Simulation summary

r²SCAN gives LaTiPd$_{2}$ [P4/mmm] (in the unit cell of LaScPd$_{2}$) an out-of-plane (c-axis) ρλ product of 15.03 10⁻¹⁶ Ω m². r²SCAN predicts that Ba$_{2}$Zn [I4/mcm] has an out-of-plane (c-axis) ρλ product of 18.91 10⁻¹⁶ Ω m². GGA-PBEsol predicts that TiPtZn [P4/nmm] has an out-of-plane (c-axis) ρλ product of 14.28 10⁻¹⁶ Ω m². r²SCAN gives TaNbAu [P4/nmm] an out-of-plane (c-axis) ρλ product of 14.26 10⁻¹⁶ Ω m². r²SCAN predicts that Ta2VMo3 [P4/mmm] has an out-of-plane (c-axis) ρλ product of 7.610 10⁻¹⁶ Ω m². r²SCAN gives barium palladium tin silicide (BaPdSnSi2) [I4mm] (with the lattice vectors of BaPdGeSi2) an out-of-plane (c-axis) ρλ product of 26.20 10⁻¹⁶ Ω m². r²SCAN predicts that La$_{2}$Ni$_{3}$Sn [P-6m2] has an out-of-plane (c-axis) ρλ product of 32.27 10⁻¹⁶ Ω m². r²SCAN gives LuTiGe [P4/nmm] an out-of-plane (c-axis) ρλ product of 44.86 10⁻¹⁶ Ω m². r²SCAN predicts that W$_{2}$Ge$_{3}$ [I4/mmm] has an out-of-plane (c-axis) ρλ product of 15.56 10⁻¹⁶ Ω m². r²SCAN predicts that Pd$_{2}$AuInSn [P3m1] has an out-of-plane (c-axis) ρλ product of 14.21 10⁻¹⁶ Ω m². GGA-PBEsol gives LaZnN [P4$_{2}$/mmc] (in the unit cell of LaNiN) an out-of-plane (c-axis) ρλ product of 16.65 10⁻¹⁶ Ω m². r²SCAN gives TiMoRu [P4/nmm] an out-of-plane (c-axis) ρλ product of 22.74 10⁻¹⁶ Ω m². r²SCAN predicts that TaSi$_{2}$ [P4/nmm] (in the unit cell of TaGe$_{2}$) has an out-of-plane (c-axis) ρλ product of 22.22 10⁻¹⁶ Ω m². r²SCAN gives MgHfZn$_{4}$ [P6/mmm] an out-of-plane (c-axis) ρλ product of 13.03 10⁻¹⁶ Ω m². GGA-PBEsol predicts that Li$_{5}$Se [P-62m] (in the unit cell of Ag$_{5}$Se) has an out-of-plane (c-axis) ρλ product of 19.74 10⁻¹⁶ Ω m². r²SCAN gives Mg$_{3}$RhAg$_{2}$ [P4/mmm] an out-of-plane (c-axis) ρλ product of 12.29 10⁻¹⁶ Ω m².